Simulation summary

Y₂PtAl₆Ge₄ (yttrium platinum aluminum germanide) in R3̄m, neutral Pt_Ge defect (7-fold site), supercell size: 52 atoms, reference: pure elements / SOGGA11 (remark: doubtful: it includes the strain energy of another functional's geometry) / formation energy: -1.01 eV